Computed values

LiMg4Ru2H13 (space group P63/mmc) by DFT-r2SCAN -> second-order elastic constant C11 137 GPa, second-order elastic constant C12 32.9 GPa, second-order elastic constant C13 34.1 GPa, second-order elastic constant C33 123 GPa, second-order elastic constant C44 40.9 GPa
La2Zn5Ge (space group Cmcm) by DFT-r2SCAN -> 5d-projected electron count per La site in the occupied bands 2.7, occupied La 5d band center relative to the Fermi level -2.13 eV, 4f-projected electron count per La site in the occupied bands 0.2, occupied La 4f band center relative to the Fermi level -1.38 eV, 3d-projected electron count per Zn site in the occupied bands 10, occupied Zn 3d band center relative to the Fermi level -7.36 eV